* W3Pd (space group Pm-3n): PBEsol+SOC near-Fermi-level density of states (DOS, window half-width ≈ 0.2 eV) 0.966 states/eV per atom
* CoPd5 (space group P-62m), +1.5% biaxial strain in the (10-10) plane: MEAM (force field) strain energy Es 6.661 meV per atom, ⟨σ∥⟩ (tension positive) 5.060 GPa
* SrPb5Te6 (space group C2/m): GGA-PBEsol shear sound speed (polycrystalline) 1.766 km/s, Debye temperature derived from elastic moduli 180.6 K
* BaAuSn (space group P63/mmc), +0.75% biaxial strain in the (11-20) plane: r²SCAN unit-cell parameter a 4.732 Å, c-axis length 10.08 Å, crystal density 7.761 g cm⁻³, average nearest-neighbor distance 3.043 Å, shortest Ba–neighbor distance in the first coordination shell 3.692 Å, longest Ba–X distance (X = first-shell neighbor) 3.740 Å
* arsenopyrite-type iridium dinitride, -2.4% biaxial strain in the (010) plane: HISS theoretical direct gap Eg,dir 2.476 eV, strain energy Es 36.92 meV per atom, ⟨σ∥⟩ (tension positive) -29.27 GPa
* Ni9Fe2Sn (space group Immm): GGA-PBEsol mean bond length at the Fe site for 12-fold coordination 2.479 Å
* LaSc2In3N6 (space group P3m1): r2SCAN+rVV10 effective mass of electrons 0.65 m0
* In2AlNSb2 (space group P3m1): HSE12s (remark: without LO-TO splitting) top zone-centre optical mode 712 1/cm
* PtCu2 (space group Fm-3m): HSE lowest Γ-point phonon frequency excluding acoustic modes (imaginary reported as negative) 168.2 1/cm
* ReAlB4 (space group P6/mmm): r²SCAN volume 8.5 Å³/atom
* NiSnF6 (space group R-3), -3% uniaxial strain along [0001]: GGA-PBEsol theoretical Eg 1.24 eV
* C15 TiCo2 (space group Fd-3m): PBEsol+DMFT maximum long-time d-shell magnetic moment in the paramagnetic phase 0.223 μ_B, max. d-shell μ_inst 1.634 μ_B, QP mass enhancement 1.397
* LaYLuF3Br6 (space group Cm): r2SCAN+D3(BJ)-ATM volume 29.5 Å³/atom
* Zr2Sn2PtS10 (space group P-3m1), at 1.5 GPa: r2SCAN+D3(BJ) ΔV/V -4.069 %
* Co2N (dicobalt nitride) (space group Pnnm), +1.6% biaxial strain in the (001) plane: HSE near-Fermi-level density of states (DOS, window half-width ≈ 0.2 eV) 0.428 states/eV per atom, strain energy Es 6.056 meV per atom, ⟨σ∥⟩ (tension positive) 6.589 GPa
* Cr3N (space group P-6m2): DFT-LDA net magnetic moment μ 0.00 μ_B/atom